Computed values

Crystal	Space group	Case	Theory	Remark	Result
amorphous InGaZnO4 of low density (4.75 g/cm³)	-	O atom (neighbours Zn at 1.93 Å (which has 3 O), In at 2.09 Å (4 O), In at 2.09 Å (5 O); 2.86 Å from the defect) at an O vacancy holding one H (charge +1; as H on metal; the missing O was bonded to 2 In, 1 Ga and 1 Zn; nearest metals Zn at 2.1 Å, Ga at 2.2 Å, In at 2.6 Å, In at 2.7 Å and Ga at 3.3 Å)	LAK ΔSCF on r2SCAN geometries	not checked against measurements; a learned potential made the glass; without the cell's charged background, about 0.2 eV higher per unit of positive charge	core-level O 1s binding-energy shift (relative to its element's mean in the defect-free film) 0.56 eV
alpha-aluminum oxide	R-3c, #167	substitutional Sb impurity at the Al site, charge 0, atom: O with 3 Al at 1.86 to 1.98 Å and 1 Sb at 2.25 Å, 2.2 Å from the defect	HSE06 ΔSCF on r2SCAN geometries	such values missed their lab check	core-level O 1s binding-energy shift (relative to the perfect crystal) -0.29 eV
HfO2/nitrided SiO2 on Si(001)	-	O atom (bonded to 2 Hf at 1.94 to 1.97 Å with an angle of 148°; 1.5 Å into the amorphous HfO2 from the SiO2/HfO2 interface nearest the channel's upper face) in a stack	HSE06 ΔSCF	atoms' shifts narrowly missed their lab check; one small model of the interface; includes this model's interface dipole	core-level O 1s binding-energy shift (relative to the mean line inside the amorphous SiO2 on the channel's upper face) -2.02 eV
α-quartz silica	P3_221, #154	Cu interstitial, charge +1, atom: O with 2 Si at 1.66 to 1.67 Å and 1 Cu at 1.91 Å, 1.9 Å from the defect	HSE06 ΔSCF on r2SCAN geometries	such values missed their lab check	core-level O 1s binding-energy shift (relative to the perfect crystal) 1.82 eV
amorphous-phase Ga2O3	-	O atom (neighbours Ga at 1.88 Å (which has 5 O), Ga at 1.89 Å (5 O), Ga at 1.91 Å (5 O)), defect-free, quenched sample 4	HSE06 ΔSCF on r2SCAN geometries	not checked against measurements; a learned potential made the glass	core-level O 1s binding-energy shift (relative to its element's mean in the defect-free film) 0.05 eV
monoclinic zirconium dioxide	-	O self-interstitial adjacent to the H interstitial, charge -1, atom: O with 3 Zr at 2.09 to 2.14 Å and 3 O at 2.32 to 2.63 Å, 2.3 Å from the defect	PBEsol ΔSCF on r2SCAN geometries	such values missed their lab check	core-level O 1s binding-energy shift (relative to the same site in the perfect crystal) -0.61 eV; core-level O 1s binding-energy shift (relative to the mean over O's sites in the perfect crystal) -0.83 eV
SiO2 on a 4H-SiC(11-20) substrate	-	O atom (bonded to 2 Si at 1.65 to 1.68 Å with an angle of 121°; 4.9 Å from the defect's centre; 0.7 Å into the amorphous SiO2 from the interface) at an O vacancy (charge 0; 0.6 Å into the amorphous SiO2 from the interface) in a stack	r2SCAN ΔSCF on HSE06 geometries	atoms' shifts narrowly missed their lab check; one small model of the interface	core-level O 1s binding-energy shift (relative to the same atom without the defect) 0.00 eV
amorphous InGaZnO4 with an amorphous Al2O3 overlayer	-	O atom (bonded to 1 Ga at 1.78 Å and 2 Zn at 1.95 to 1.96 Å; 4.0 Å from the defect's centre; 1.3 Å into the amorphous InGaZnO4 from the interface) at an O vacancy with added N (charge +2; spin moment 1 μB; 2.6 Å into the amorphous InGaZnO4 from the interface) in a stack	PBEsol ΔSCF on HSE06 geometries	atoms' shifts narrowly missed their lab check; one small model of the interface; the mean of any spin-split line; includes a wider rearrangement of the stack; atoms move off their sites	core-level O 1s binding-energy shift (relative to the mean line inside the amorphous InGaZnO4 without the defect) 0.71 eV
bare Mo(110) surface	-	O atom (bonded to C, and to 2 Mo of the surface; one of 2 alike) of intact adsorbed Mo(CO)6, coverage 0.89 per nm²	PBEsol ΔSCF on r2SCAN+rVV10 geometries	not checked against measurements; partly dissociated, with a bond stretched by over 18%	core-level O 1s binding-energy shift (relative to O bonded to C in gaseous hexacarbonylmolybdenum, after adding the adsorbate-free surface's work function) -3.68 eV
SiO2/Si(111) interface	-	O atom (bonded to 2 Si at 1.60 to 1.66 Å with an angle of 150°; 3.7 Å from the defect's centre; 0.9 Å into the amorphous SiO2 from the interface) at a Si dangling bond (backed by three Si, a centre of the Pb family) (charge -1; 0.3 Å into the Si from the interface) in a stack	PBEsol ΔSCF on HSE06 geometries	atoms' shifts narrowly missed their lab check; one small model of the interface	core-level O 1s binding-energy shift (relative to the mean line inside the amorphous SiO2 without the defect) -1.28 eV; initial-state part of the O 1s shift (relative to the mean line inside the amorphous SiO2 without the defect) -0.24 eV; final-state (screening) part of the O 1s shift (relative to the mean line inside the amorphous SiO2 without the defect) -1.04 eV
bare NiAl(110)	-	O atom (bonded to N, and to Al of the surface) of intact adsorbed N2O, coverage 1.08 per nm²	RPBE ΔSCF on r2SCAN+rVV10 geometries	not checked against measurements; at best metastable, as a reacted form is lower	core-level O 1s binding-energy shift (relative to O bonded to N in gaseous N2O, after adding the adsorbate-free surface's work function) -6.46 eV
anatase (titanium dioxide)	-	H interstitial adjacent to the Ti vacancy, charge -3, atom: O with 1 H at 0.99 Å and 2 Ti at 1.97 Å, 1.0 Å from the defect	PBEsol ΔSCF on r2SCAN geometries	such values missed their lab check	core-level O 1s binding-energy shift (relative to the perfect crystal) 0.64 eV
amorphous In-Ga oxide (In:Ga = 1:1)	-	O atom (neighbours Ga at 1.92 Å (which has 4 O), In at 2.12 Å (5 O), In at 2.15 Å (5 O); 2.53 Å from the defect) at an O vacancy (charge 0; the missing O was bonded to 3 Ga; nearest metals Ga at 1.5 Å, Ga at 1.7 Å, Ga at 2.5 Å, In at 3.0 Å and Ga at 3.3 Å)	r2SCAN ΔSCF	not checked against measurements; a learned potential made the glass	core-level O 1s binding-energy shift (relative to its element's mean in the defect-free film) -0.30 eV
p(2×2)-O/Ir(111) (0.25 ML, fcc hollow)	-	O atom (bonded to C; one of 6 alike) of intact adsorbed dicobalt hexacarbonyl tert-butylacetylene, coverage 0.98 per nm²	PBEsol ΔSCF on r2SCAN+rVV10 geometries	not checked against measurements; at best metastable, as a reacted form is lower; a charge-transfer final state, so the main line may lie higher	core-level O 1s binding-energy shift (relative to O bonded to C in gaseous CCTBA, after adding the adsorbate-free surface's work function) -0.56 eV
monoclinic hafnia	P2_1/c, #14	substitutional Ir impurity at the Hf site, charge -1, atom: O with 1 Ir at 2.02 Å and 2 Hf at 2.03 to 2.07 Å, 2.0 Å from the defect	PBEsol ΔSCF on r2SCAN geometries	such values missed their lab check	core-level O 1s binding-energy shift (relative to the same site in the perfect crystal) 0.16 eV; core-level O 1s binding-energy shift (relative to the mean over O's sites in the perfect crystal) -0.08 eV
Hf0.5Zr0.5O2-on-SiO2 dielectric stack on the (001) surface of silicon	-	O atom (bonded to 2 Si at 1.61 to 1.64 Å with an angle of 147°; 2.6 Å into the amorphous SiO2 from the Si/SiO2 interface at the channel's lower face) in a stack	PBEsol ΔSCF on HSE06 geometries	atoms' shifts narrowly missed their lab check; one small model of the interface	core-level O 1s binding-energy shift (relative to the mean line inside the amorphous SiO2 on the channel's upper face) -0.03 eV; initial-state part of the O 1s shift (relative to the mean line inside the amorphous SiO2 on the channel's upper face) 0.04 eV; final-state (screening) part of the O 1s shift (relative to the mean line inside the amorphous SiO2 on the channel's upper face) -0.07 eV
SiO2/relaxed Si0.5Ge0.5(001)	-	O atom (bonded to 2 Si at 1.62 to 1.63 Å with an angle of 137°; 5.7 Å into the amorphous SiO2 from the interface) in a stack	r2SCAN ΔSCF on HSE06 geometries	atoms' shifts narrowly missed their lab check; one small model of the interface; the alloy is an ordered stand-in	core-level O 1s binding-energy shift (relative to the mean line inside the amorphous SiO2) -0.01 eV
amorphous In-Ga-Zn oxide (In:Ga:Zn = 10:1:1)	-	O atom (of a hydroxyl; neighbours In at 2.24 Å (which has 6 O), In at 2.28 Å (6 O), In at 2.36 Å (6 O); H at 0.974 Å; 0.97 Å from the defect) at interstitial H (charge +1; as a hydroxyl; nearest metals In at 2.5 Å, In at 2.6 Å, In at 2.7 Å, In at 2.9 Å and In at 3.1 Å)	HSE06 ΔSCF on r2SCAN geometries	a learned potential made the glass; includes a lasting rearrangement of the glass; without the cell's charged background, about 0.2 eV higher per unit of positive charge	core-level O 1s binding-energy shift (relative to its element's mean in the defect-free film) 1.98 eV
a-InGaZnO (In:Ga:Zn = 1:3:6)	-	O atom (neighbours Zn at 1.93 Å (which has 4 O), Zn at 1.97 Å (4 O), Zn at 1.98 Å (3 O), Zn at 2.01 Å (3 O); 1.94 Å from the defect) at an O vacancy holding one H (charge -1; as H on metal; the missing O was bonded to 1 Ga and 3 Zn; nearest metals Zn at 1.4 Å, Zn at 1.4 Å, Zn at 1.6 Å, Zn at 3.4 Å and Zn at 3.4 Å)	r2SCAN ΔSCF	not checked against measurements; a learned potential made the glass; metals trap two of the electrons, and in HSE06 such forms are almost never as stable as charge +1; without the cell's charged background, about 0.2 eV higher per unit of positive charge	core-level O 1s binding-energy shift (relative to its element's mean in the defect-free film) -1.07 eV
TiN(001)/HfO2(010)/TiN(001) heterostructure with HfO2 in the monoclinic phase	-	O atom (bonded to 3 Hf at 2.01 to 2.25 Å; 2.8 Å from the defect's centre; 3.0 Å into the monoclinic HfO2(010) from the electrode's outer plane) at a Ti vacancy (in the electrode's outer plane) in a stack	r2SCAN ΔSCF	atoms' shifts narrowly missed their lab check; one small model of the interface; the stack has a lower, rebuilt form	core-level O 1s binding-energy shift (relative to the same atom without the defect) -0.07 eV
a-InGaZnO (In:Ga:Zn = 1:3:2)	-	O atom (of a hydroxyl; neighbours Ga at 1.91 Å (which has 4 O), Ga at 1.95 Å (4 O); H at 0.993 Å; 0.99 Å from the defect) at interstitial H (charge +1; as a hydroxyl; nearest metals Ga at 2.4 Å, Ga at 2.5 Å, Ga at 2.5 Å, Ga at 2.7 Å and In at 3.2 Å)	HSE06 ΔSCF on r2SCAN geometries	a learned potential made the glass; without the cell's charged background, about 0.2 eV higher per unit of positive charge	core-level O 1s binding-energy shift (relative to its element's mean in the defect-free film) 1.42 eV
amorphous HfO2 on amorphous InGa3Zn2O8	-	O atom (bonded to 3 Hf at 2.02 to 2.29 Å; 2.1 Å from the defect's centre; 5.6 Å into the amorphous HfO2 from the interface) at an O vacancy (charge +2; 5.8 Å into the amorphous HfO2 from the interface) in a stack	HSE06 ΔSCF	atoms' shifts narrowly missed their lab check; one small model of the interface; includes this model's interface dipole	core-level O 1s binding-energy shift (relative to the mean line inside the amorphous InGa3Zn2O8 without the defect) -0.37 eV
amorphous In2O3	-	O atom (of a hydroxyl; neighbours In at 2.09 Å (which has 5 O), In at 2.40 Å (4 O), In at 2.49 Å (6 O); H at 0.982 Å; 0.98 Å from the defect) at interstitial H (charge -1; as a hydroxyl; nearest metals In at 2.7 Å, In at 2.8 Å, In at 2.9 Å, In at 3.0 Å and In at 3.1 Å)	HSE06 ΔSCF on r2SCAN geometries	a learned potential made the glass; it may ionize in a larger cell; metals trap two of the electrons, and in HSE06 such forms are almost never as stable as charge +1; without the cell's charged background, about 0.2 eV higher per unit of positive charge	core-level O 1s binding-energy shift (relative to its element's mean in the defect-free film) 0.88 eV
amorphous In-Zn oxide (In:Zn = 1:3)	-	O atom (neighbours Zn at 1.86 Å (which has 4 O), Zn at 1.90 Å (4 O), Zn at 1.92 Å (4 O); 3.65 Å from the defect) at interstitial H (charge -1; as H on metal; nearest metals Zn at 1.7 Å, Zn at 1.7 Å, Zn at 2.5 Å, Zn at 2.7 Å and Zn at 2.8 Å)	r2SCAN ΔSCF	not checked against measurements; a learned potential made the glass; usually not the lowest form at this charge; without the cell's charged background, about 0.2 eV higher per unit of positive charge	core-level O 1s binding-energy shift (relative to its element's mean in the defect-free film) -0.89 eV